Calculated properties

1. hafnium zirconium nickel silicide Hf2ZrNiSi4 (Pm): DFT-r2SCAN formation energy from the elements -0.60 eV atom⁻¹
2. ScSbI6 (R3): PET-MAD-S 1.6+D3(BJ) (machine-learned potential) formation energy from the elements -1.18 eV atom⁻¹
3. indium gallium aluminum oxide InGaAl2O6 (R32), 100% unlike-species pairs, R32 ordering: DFT-PBEsol formation energy from the elements -2.40 eV atom⁻¹
4. potassium thallium aluminum chloride KTlAl2Cl8 (Cmmm): vdW-DF-cx formation energy from the elements -1.83 eV atom⁻¹
5. Al3P2Sb (P3m1): PBE+D3 formation energy from the elements -0.41 eV atom⁻¹
6. hafnium zirconium niobium nitride HfZr4NbN6 (Cm): DFT-r2SCAN formation energy from the elements -1.86 eV atom⁻¹
7. GeSn4C5 (R3m): PET-OMAD-S (machine-learned potential) formation energy from the elements 0.87 eV atom⁻¹
8. Sc-Mn-Pb compound Sc4MnPb (F-43m): DFT-PBE formation energy from the elements -0.13 eV atom⁻¹